DFT results

HISS + transition-state theory with a kT/h prefactor run on dangling bond on an In atom bonded to two P and one O, close to the interface of In-terminated InP(001) with HfO2, 0.9 Å into the InP from interface 2, the lower cation-terminated (001) face of InP against HfO2, total charge +1, reaction: In-H + H in a bond of the channel → bare In + H2 (remark: one path at one site in one model; the bonds that change differ from those named; the products have a lower arrangement; not checked against measurements) finished: log10 kr (s⁻¹, ZPE-corrected, T = 125 °C) = -2.8, log10 kr (s⁻¹, ZPE-corrected, T = 400 °C) = 3.8
HSE06 on r²SCAN geometries run on fluorinated monoclinic HfO2(001), with 7.6 bridging F per nm², recoil ejection of F from the surface, 1.06 nm² slab at 0 K, outermost F launched along the outward normal, 2 bonds to substrate Hf (remark: not checked against measurements) finished: ΔE for removal of neutral F to infinity (all atoms frozen) = 7.09 eV
r²SCAN+rVV10 run on a parallel bilayer of HfSe2 in AbC AbC stacking, sites lettered from the bottom, anions in capitals (remark: not checked against measurements) finished: Γ-point valence band edge referenced to the upper vacuum level = -5.879 eV, layer 1 character of the valence-band maximum (bottom layer = 1) = 50 %, layer 2 character of the valence-band maximum (bottom layer = 1) = 50 %, conduction band minimum at M relative to the top vacuum level = -5.015 eV, CBM weight on layer 1 from the bottom = 50 %, CBM weight on layer 2 from the bottom = 50 %
r2SCAN run on non-crystalline InGaZnO4, O atom (bonded to 3 In and 1 Zn; 2.72 Å from the defect) at an O vacancy holding two H (charge +2; as one H on metal and a hydroxyl; the missing O was bonded to 3 In and 1 Zn; nearest metals In at 2.0 Å, In at 2.3 Å, In at 2.4 Å, Zn at 2.4 Å and Zn at 3.0 Å) (remark: not checked against measurements; a learned potential made the glass; without the cell's charged background, about 0.2 eV higher per unit of positive charge; with the core hole its sign may differ) finished: initial-state O 1s binding energy relative to the average for oxygen in the defect-free film = 0.37 eV, O 1s BE shift (initial state only, same atom, defective minus pristine) = 0.50 eV
transition-state theory on HSE06-D3(BJ)//r²SCAN+rVV10 run on amorphous SiO2 surface bearing 4.1 OH groups per nm², reaction O-H* + AlMe2(OiPr) → O-AlMe2* + iPrOH (AlMe2(OiPr) = isopropoxodimethylaluminium) at a full inhibitor layer of (dimethylamino)trimethylsilane (bound by SiMe3(NMe2) + H* → SiC3H9* + C2H7N; 2.8 per nm²), lateral cell area 1.45 nm², under 10 Pa of gas (remark: not checked against measurements; one patch of a glass that a learned potential made; the slab has a lower form; with estimated vibrations) finished: Arrhenius activation energy at 250 °C, relative to the adsorbed state = 0.83 eV, log10 k_fwd (k_fwd in s⁻¹, adsorbed reactant) at 250 °C = 1.1, log10 of the reverse rate constant in s⁻¹ at 250 °C = 5.0, log10 of the probability of reaction per gas-surface collision at 250 °C = -10.8
r²SCAN + T-matrix run on c-elemental silicon, arsenic in an interstitial position, charge state +1 (remark: not checked against measurements) finished: resonant frequency of phonon–defect scattering = 2.1 THz
a mean-field microkinetic model on rev-vdW-DF2 (worse than guessing on published processes) run on thermal ALD of Mo on Mo(110) from MoOCl3, then SiH4, doses: 10 Pa for 2 s then 100 Pa for 10 s, with 5 s purges (remark: this model missed its lab check; some by-products' volatility is assumed; saturation is unsure, as dense layers rebuild the surface; by-products leave only because the model's crowding weakens their binding; self-limited growth, with solid SiO2 favoured; the outcome rests on a by-product's vapour pressure, which is very unsure; growth that counts as self-limited may still rise with the dose) finished: net growth per cycle of molybdenum at a deposition temperature of 300 °C = 8.2 atoms/nm²
r²SCAN+rVV10//rev-vdW-DF2 run on ethylbenzene adlayer on Ru(10-11), 1.59 nm² cell, PhEt: ethylbenzene (remark: not checked against measurements) finished: average chemisorption or physisorption energy per adsorbate at 0.6 per nm², negative if bound = -3.29 eV, average chemisorption or physisorption energy per adsorbate at 1.3 per nm², negative if bound = -3.16 eV, average chemisorption or physisorption energy per adsorbate at 1.9 per nm², negative if bound = -3.02 eV, average chemisorption or physisorption energy per adsorbate at 2.5 per nm², negative if bound = -2.84 eV
PBEsol (partly with r²SCAN force constants) + T-matrix and Boltzmann transport run on zinc-blende indium(III) phosphide in F-43m, no. 216, germanium replacing phosphorus, [defect] = 1×10²⁰ cm⁻³, q = -1, ignoring scattering from mobile carriers (remark: the same calculation in r2SCAN missed its lab check on dopants that give free carriers; the defect's scattering is probably a little low) finished: lattice thermal conductivity (T = 300 K, boundary mean free path Λb = 20 nm) = 3.87 W/(m K), lattice thermal conductivity (T = 300 K, boundary mean free path Λb = 100 nm) = 8.78 W/(m K), lattice thermal conductivity (T = 300 K, boundary mean free path Λb = 1000 nm) = 18.3 W/(m K)
rev-vdW-DF2//r²SCAN+rVV10 run on fluorinated alpha-Al2O3(0001), 15.3 F/nm², reaction Al* + 3 F* + 2 NMe3(g) → Al vacancy + AlF3(NMe3)2(g) at a top Al atom (originally bonded to 3 O and 3 F), 1.37 nm² surface cell (remark: not checked against measurements) finished: ΔE_overall per atom removed = 1.20 eV
PBE0-D3(BJ)//ωB97X-D3(BJ) run on gas-phase dissociative ionization e⁻ + RuMe(CO)2 → Ru(CO)2⁺ + CH3 + 2 e⁻ (remark: not checked against measurements) finished: thermochemical reaction threshold ΔE(0 K) = 9.68 eV
HSE06 on r²SCAN geometries run on amorphous In-Ga-Zn oxide (In:Ga:Zn = 2:1:2), In atom (bonded to 6 O at 2.08 to 2.34 Å), defect-free, quenched sample 2 (remark: such values missed their lab check, which had only other elements; a learned potential made the glass) finished: ¹¹⁵In quadrupolar coupling constant C_Q = 214 MHz